Within r2SCAN+rVV10 shifted to the HSE06 gap, Gd4Po3S4 (C2/m) is found to have an absorption coefficient at 589 nm from direct transitions of 21 per μm.